Calculated properties

Bi1 Cd2 O6 Y1 (#146), neutral interstitial H, 30-site supercell by r²SCAN -> largest shift of a host atom 0.415 Å
MgO (magnesia) (#225), Ga incorporated on the Mg sublattice, 12.5% Ga-doped by WC (remark: doubtful) -> net spin moment of the cell 0.120 μB, largest spin moment on one atom 0.039 μB